DFT results

| Crystal | Symmetry | Method | Mean Bader charge (Ba) [e] | Mean Bader charge (Pd) [e] | Mean Bader charge (Ag) [e] | Mean Bader charge (Bi) [e] |
|---|---|---|---|---|---|---|
| Ag3 Ba2 Bi4 Pd1 | P4̄m2 | r2SCAN+rVV10 | 1.30 | -0.55 | -0.32 | -0.28 |